DFT results

Calculations on Ga3Al2As4Sb (#8) with LDA yield a harmonic average of the effective mass of holes over crystal directions of 0.102 m0.
With r2SCAN, we obtain for IrPTe (#14) a harmonic average of the effective mass of holes over crystal directions of 0.344 m0.
With mBEEF, we obtain for MgBeSn2P4 (I-4) a harmonic average of the effective mass of holes over crystal directions of 0.297 m0.
With PBEsol+D3(BJ), we obtain for an ultrathin sheet of Sb2SSeI2 (#6) (thickness of 2 layers) a harmonic average of the effective mass of holes over crystal directions of 1.293 m0.
Calculations on RbK4CuSb2 (#166) with LDA yield a harmonic average of the effective mass of holes over crystal directions of 0.804 m0.
Calculations on Al4P2AsSb (#156) with r2SCAN+rVV10 yield a harmonic average of the effective mass of holes over crystal directions of 0.290 m0.
With r2SCAN+SOC, we obtain for InGa2Al2N5 (I4mm) a harmonic average of the effective mass of holes over crystal directions of 0.492 m0.
With optB88-vdW, we obtain for Cu2Ag2TiTe4 (#5) (remark: doubtful) a harmonic average of the effective mass of holes over crystal directions of 0.647 m0.
With rVV10, we obtain for CaSn2Br6 (#12) (remark: doubtful) a harmonic average of the effective mass of holes over crystal directions of 0.862 m0.
Calculations on Mg3ZnGe2O8 (R-3m) with PBEsol (remark: doubtful) yield a harmonic average of the effective mass of holes over crystal directions of 1.379 m0.
With mTASK, we obtain for Rb2PdI6 (#87) (remark: doubtful) a harmonic average of the effective mass of holes over crystal directions of 1.670 m0.
Calculations on Hg4SeS3 (#6) with LDA yield a harmonic average of the effective mass of holes over crystal directions of 0.738 m0.
Calculations on Na4H8InBO8Cl2 (#115) with r2SCAN (remark: doubtful) yield a harmonic average of the effective mass of holes over crystal directions of 6.648 m0.
With r2SCAN, we obtain for RaSr2Cd6As6 (#162) a harmonic average of the effective mass of holes over crystal directions of 0.116 m0 and a mixing energy relative to RaCd2As2 and SrCd2As2 in the P-3m1 structure of 12.08 meV atom⁻¹.
Calculations on YTlSeTe (#187) with PBEsol yield a harmonic average of the effective mass of holes over crystal directions of 0.220 m0, a G_Hill of 22.11 GPa, an isotropic Young's modulus in the Voigt–Reuss–Hill (VRH) scheme of 56.02 GPa, an elastic constant C11 of 64.62 GPa and an elastic constant C12 of 24.51 GPa.
With r2SCAN+D3(BJ), we obtain for AgS2TaO7 (#63) a harmonic average of the effective mass of holes over crystal directions of 3.739 m0.
Calculations on cubic RbPbBr3 with HSE06 yield a harmonic average of the effective mass of holes over crystal directions of 0.169 m0.
With r2SCAN, we obtain for NaLiBe2P2 (P-3m1) a harmonic average of the effective mass of holes over crystal directions of 0.441 m0, a G_Hill of 44.39 GPa, an isotropic Young's modulus in the Voigt–Reuss–Hill (VRH) scheme of 105.5 GPa, an elastic constant C11 of 202.8 GPa and an elastic constant C12 of 44.29 GPa.
With PBEsol, we obtain for BiSnO2Br (#42) a harmonic average of the effective mass of holes over crystal directions of 1.530 m0.
With r2SCAN, we obtain for K2LiAg3V2O8 (#81) (remark: doubtful: it relaxed to a cell whose proportions differ from the given one's by over 8%) a harmonic average of the effective mass of holes over crystal directions of 1.710 m0 and a mixing energy relative to KAg2VO4 and KLi2VO4 in the I-42m structure of 2.219 meV atom⁻¹.
Calculations on BaTa2Se3S3 (#8) with optB88-vdW yield a harmonic average of the effective mass of holes over crystal directions of 0.823 m0.
With PBEsol, we obtain for KCaSbI6 (P312) (remark: doubtful) a harmonic average of the effective mass of holes over crystal directions of 4.905 m0.
With v2-sregTM, we obtain for a sheet of AgBSe2 (P-1) (1 layer) a harmonic average of the effective mass of holes over crystal directions of 1.903 m0.
Calculations on Y2VAsO8 (#119) with r2SCAN (remark: doubtful) yield a harmonic average of the effective mass of holes over crystal directions of 3.796 m0.